K2Cu2(SeO3)3 [C2/m]
functional: r2SCAN+U
magnetic moment per atom: 0.0 μB/atom

Y4Se3S [Pm-3m, No. 221]
functional: r2SCAN+rVV10
magnetic moment per atom: 0.0 μB/atom